formula & space group & functional & mean Bader effective charge QB of Sc [e] & mean Bader effective charge QB of Cu [e] & mean Bader effective charge QB of Zn [e] \\
\hline
orthorhombic Sc₃CuZn₃ & Imm2 & DFT (r2SCAN) & 1.44 & -0.99 & -1.11 \\